{"compound": "PbSbAsO₆", "space_group": "P-31c, #163", "system": "-2.4% (0001) biaxial strain", "method": "MACE-MPA-0 (machine-learned potential)", "energy relative to the unstrained cell [meV/atom]": 14.75, "mean in-plane stress, positive in tension [GPa]": -7.012}